TlSbTe2 (10-11) in No. 166 (a half-occupied layer of Tl termination above Te, from the bulk band edges) was studied in HSE06, where its E_vac − E_VBM equals 4.3 eV.
BaGeF6 (01-12) in No. 166 (F termination above 2 F, from the bulk band edges) was studied in r2SCAN, where its E_vac − E_CBM equals 2.3 eV.
Within r2SCAN, the (101) surface of ZnMnScS4 in Imma (ending in half a plane of Sc over Zn) is found to have a surface energy γ of 0.8 J/m^2.
The (20-1) surface of C4H5LiO2 in C2/c (ending in H (out of H3CO) over HC, H, C, H2CO (out of H3CO) and LiC, from the bulk band edges) was studied in HSE06, where its E_vac − E_VBM equals 6.9 eV.